Computed values

r²SCAN+rVV10 run on Rh2SbTe2 [P63/mmc] finished: average volume per atom = 22.1 Å³/atom